DFT results

According to LDA, an orthorhombic Al1 Si1 Y1(110) slab (Cmcm) (3.7-Å-thick slab) has a work function Φ of 3.41 eV.

According to SCAN, a Ge(As) center (site 2 of 3) in a sheet of ordered SiAs₀.₅P₀.₅ (16.7% Ge substitution) has a work function Φ of 5.84 eV.